Calculated properties

Q: What does DFT-LDA give for Ca2SnSe2S in Imm2 (remark: without LO-TO splitting)?
A: The highest zone-center phonon frequency is 226 cm⁻¹.

Q: What does DFT (PBEsol) give for SnSi3C2Ge2 in Pmm2 (remark: without LO-TO splitting)?
A: The highest zone-center phonon frequency is 787 cm⁻¹.

Q: What does PET-MAD-S 1.6 (machine-learned potential) give for Hf2Zr2CN3 in Pmmm (remark: without LO-TO splitting)?
A: The highest zone-center phonon frequency is 568 cm⁻¹.

Task: estimate the DFT (PBEsol) result for RuPt in P4/mmm (on the lattice of CoPt) (remark: without LO-TO splitting).
Answer: highest zone-center phonon frequency 271 cm⁻¹

Task: estimate the r2SCAN meta-GGA result for In3Ga2AlAs6 in C222 (remark: without LO-TO splitting).
Answer: highest zone-center phonon frequency 342 cm⁻¹

Q: What does r2SCAN meta-GGA give for MgCdSSe in P3m1 (+1% biaxial strain in the (0001) plane) (remark: without LO-TO splitting)?
A: The highest zone-center phonon frequency is 329 cm⁻¹.

Task: estimate the PET-OMAD-S (machine-learned potential) result for Cd4Hg2STe5 in P3m1 (+2% biaxial strain in the (0001) plane) (remark: without LO-TO splitting).
Answer: highest zone-center phonon frequency 261 cm⁻¹

Q: What does DFT (PBEsol) give for In3AlSb3As in Cm (-1.5% uniaxial strain along [100], other dimensions held) (remark: without LO-TO splitting)?
A: The highest zone-center phonon frequency is 327 cm⁻¹.

Task: estimate the DFT (PBEsol) result for CsRbHgO2 in I4mm (remark: without LO-TO splitting).
Answer: highest zone-center phonon frequency 614 cm⁻¹

Q: What does r2SCAN meta-GGA give for Sn3Ge2Si3 in P3m1 (remark: without LO-TO splitting)?
A: The highest zone-center phonon frequency is 371 cm⁻¹.

Q: What does r2SCAN meta-GGA give for MgZr2Au3 in P4/mmm (on the lattice of MgTi2Au3) (remark: without LO-TO splitting)?
A: The highest zone-center phonon frequency is 299 cm⁻¹.

Q: What does HSE06+D3(BJ) give for Ga2IClBr4 in P1 (remark: without LO-TO splitting)?
A: The highest zone-center phonon frequency is 270 cm⁻¹.